DFT results

monoclinic ZrSiN₂O (space group Cc) / r²SCAN / conduction-band effective mass: 2.29 mₑ
rhombohedral CsPS₂ (space group R3̄m) / vdW-DF-C09 / conduction-band effective mass: 0.21 mₑ
trigonal zinc hexafluorostannate (space group P312) / vdW-DF2 / conduction-band effective mass: 0.49 mₑ
hexagonal RbBeAs (space group P6̄m2) / GGA-PBEsol / conduction-band effective mass: 0.24 mₑ
orthorhombic Ga₃BP₄ (space group Amm2) / v2-sregTM (remark: doubtful) / conduction-band effective mass: 0.37 mₑ
orthorhombic RbZnI₃ (space group Cmc2₁) / DFT-LDA (remark: doubtful: it relaxed to a cell whose proportions differ from the given one's by over 8%) / conduction-band effective mass: 0.26 mₑ
hexagonal CsZnAs (space group P6̄m2) / vdW-DF3-opt2 (remark: doubtful: the gap is so narrow that the bands may be inverted) / conduction-band effective mass: 0.04 mₑ
rhombohedral MgCdO₂ (space group R3m) / mBJ / conduction-band effective mass: 0.40 mₑ
monoclinic Cu₂Ga₂SeS₃ (space group C2) / r²SCAN+D3(BJ)-ATM / conduction-band effective mass: 0.15 mₑ
tetragonal potassium tetrachloropalladate(II) (space group P4/mmm) / optB88-vdW / conduction-band effective mass: 0.92 mₑ
monoclinic Cs₂PbZn₂Te₄ (space group C2/m) / TASK (remark: doubtful) / conduction-band effective mass: 0.33 mₑ
CuAsS2 (space group Pnma) / GGA-PBEsol / conduction-band effective mass: 0.40 mₑ
CaLu2O4 (space group Fd-3m) / GGA-PBEsol / conduction-band effective mass: 0.39 mₑ
tetragonal Ti₂Pt₂GeSi (space group P4̄m2) / HSE (remark: doubtful) / conduction-band effective mass: 0.60 mₑ
RbNa2P (space group Pmmn) / AM05 (remark: doubtful: the gap is so narrow that the bands may be inverted) / conduction-band effective mass: 0.09 mₑ
triclinic Cd₂MgZn₃S₂Se₄ (space group P1) / WC / conduction-band effective mass: 0.12 mₑ
orthorhombic K₂SnGeTe₄ (space group Fmm2) / HSE / conduction-band effective mass: 0.34 mₑ
hexagonal sodium hexafluorotitanate (space group P6̄2m) / TASK / conduction-band effective mass: 3.23 mₑ
Cs4Sn4Br5Cl7 (space group Pm) / AM05 / conduction-band effective mass: 0.88 mₑ
trigonal RbAg₃Te₂ (space group P3̄m1) / r²SCAN / conduction-band effective mass: 0.61 mₑ
triclinic GaScAl₃N₅ (space group P1) / GGA-PBEsol (remark: doubtful) / conduction-band effective mass: 0.71 mₑ
monoclinic ZrPt₂S₅Se (space group Cm) / SCAN+rVV10 (remark: doubtful) / conduction-band effective mass: 0.70 mₑ
rhombohedral Li₃AuCl₄ (space group R3m) / DFT-LDA / conduction-band effective mass: 0.60 mₑ
tetragonal CsRbGeCl₄ (space group I4mm) / r²SCAN / conduction-band effective mass: 0.27 mₑ